With DFT (PBEsol), we obtain for Ni7PtAl4 (space group Pm) a formation energy of -0.57 eV per atom.

With DFT (LDA), we obtain for neutral antisite S on the Mo sublattice in WTiMo2S8 (space group Imm2) (24-atom cell, from the pure elements) (remark: doubtful: it includes the strain energy of another functional's geometry) a formation energy of 5.42 eV.

Calculations on a neutral Zn-on-Te antisite in CaZnTeO5 (space group C2/c) (32-atom cell, from the pure elements) with DFT (PBEsol) yield a formation energy of 6.42 eV.

Calculations on the (11-20) surface of In2Ga2PSb3 (space group P3m1) (8.7 Å film) with EV93 yield an electron affinity of 3.32 eV.

With DFT (PBEsol), we obtain for the (11-20) surface of Ru2CoCu (space group P-6m2) (6.5 Å film) a magnetic moment of 0.43 μB per atom.

With MS-PBEl, we obtain for ZrNbSi (010) (space group Pnma) (7.2 Å film) a density of states within about 0.2 eV of the Fermi level of 0.767 states/eV per atom.

Calculations on O at the S position (site 2 of 3) in Cu2ZnSnS3Se (space group P1) (1 in 12) with DFT (r2SCAN) yield a substitution energy of -0.38 eV.

Calculations on Zn at the Bi position in Bi2S3O12 (space group C2/c) (1 in 4) with DFT (r2SCAN) yield a substitution energy of 2.21 eV.

With DFT (r2SCAN), we obtain for a neutral vacancy on the Co sublattice in Fe3Co (space group Cmmm) (32-atom cell) a density of states within about 0.4 eV of the Fermi level of 0.509 states/eV per atom, a spin polarisation near the Fermi level of -49.41 %, a net spin moment of the cell of 77.1 μB and a largest spin moment on one atom of 2.977 μB.

With hybrid DFT (HSE06), we obtain for a neutral W vacancy (site 6 of 6) in HfTiW14 (space group Cmmm) (32-atom cell, from the pure elements) (remark: doubtful: it includes the strain energy of another functional's geometry) a formation energy of 4.02 eV.

Calculations on Nb at the Sc position in YScPt2 (space group Fm-3m) (1 in 8) with DFT (r2SCAN) yield a lattice constant a of 6.783 Å, a mean distance from the doped site to its 8 nearest neighbours of 2.777 Å and a change in volume per atom of 0.150 %.

Calculations on Co at the Ru position in Ru2NiB2 (space group P4/mbm) (1 in 16) with DFT (PBEsol) yield a density of states within about 0.4 eV of the Fermi level of 0.661 states/eV per atom.

With PET-OMat-S (machine-learned potential), we obtain for Nb8Co (space group I4/mmm) a bulk modulus of 178 GPa.

With r²SCAN+SOC, we obtain for La at the Ca position in CaRhAl5 (space group P4/mmm) (1 in 4) (remark: doubtful) a substitution energy of -0.62 eV.

Calculations on a neutral Ir-on-Fe antisite (site 2 of 3) in VFe6Ir (space group P4/mmm) (32-atom cell, from the pure elements) with DFT (r2SCAN) (remark: doubtful) yield a formation energy of -0.65 eV.

With r²SCAN+D3(BJ), we obtain for RbMgSb (100) (space group P4/nmm) (12.1 Å film) an electron affinity of 2.35 eV.

Calculations on PtAgBi2 (space group P-3m1) with DFT (r2SCAN) yield a volume of 24.6 Å³ per atom.

With r²SCAN-L, we obtain for YRu4P2 (001) (space group P4_2/mnm) (5.6 Å film) a density of states within about 0.2 eV of the Fermi level of 1.179 states/eV per atom.

Calculations on GdYCuO4 (space group Cmcm) with PBEsol+DMFT (remark: 4f levels left out) yield a calculated band gap of 0.00 eV.

Calculations on Ti2NbAl3 (100) (space group Cmmm) (9.9 Å film) with DFT (PBEsol) yield a surface energy of 1.90 J/m².

With DFT (LDA), we obtain for Cu11Al (space group P-62m) (remark: doubtful) a density of states within about 0.4 eV of the Fermi level of 0.271 states/eV per atom.

With hybrid DFT (HSE06), we obtain for neutral antisite Y on the In sublattice (site 2 of 2) in KYIn2Br6 (space group R3) (30-atom cell) a calculated widest gap near the Fermi level of 2.156 eV, a calculated gap between filled and empty levels of 0.752 eV, a net spin moment of the cell of 2 μB and a largest spin moment on one atom of 0.574 μB.

Calculations on a neutral Al vacancy (site 2 of 3) in Sr2Pt3NiAl4 (space group P-4m2) (30-atom cell) with DFT (PBEsol) yield a density of states within about 0.4 eV of the Fermi level of 0.509 states/eV per atom.

Calculations on a sheet of Hf2ZrV2Se10 (space group C2/m) (2 layers) with r²SCAN+rVV10 yield a magnetic moment of 0.16 μB per atom.

Calculations on VMoPt4 (space group Pmmm) with PET-OMat-S (machine-learned potential) yield a volume of 15.0 Å³ per atom.

With DFT (r2SCAN), we obtain for Mo2Pd10CuAg3 (space group Amm2) a density of states within about 0.4 eV of the Fermi level of 0.703 states/eV per atom and an energy of mixing from MoPd5Ag2 and MoPd5Cu2 in the I4/mmm structure of 14.15 meV/atom.

With SOGGA, we obtain for a neutral interstitial C atom in Nb3Zn (space group Pm-3n) (32-atom cell, Zn-rich) (remark: doubtful: it includes the strain energy of another functional's geometry) a formation energy of 0.43 eV.

Calculations on a (001) film of Ta2W (about 10 Å thick, with V for the outermost Ta) with HSEsol (remark: doubtful) yield a work function of 3.49 eV.

With PET-OMat-S (machine-learned potential), we obtain for Nb2Ru (space group P-3m1) a formation energy of -0.21 eV per atom.

Calculations on IrIn2O6 (space group P42/mnm) with DFT (LDA) (remark: doubtful: it includes the strain energy of another functional's geometry) yield a formation energy of -1.47 eV per atom.

Calculations on As at the N position (site 2 of 2) in Hf8Al2C3N3 (space group P-3m1) (1 in 9) with TM (remark: doubtful: it includes the strain energy of another functional's geometry) yield a substitution energy of 4.30 eV.

With hybrid DFT (HSE06), we obtain for PdNi3 (11-20) (space group R-3m) (3.9 Å film) a magnetic moment of 0.80 μB per atom.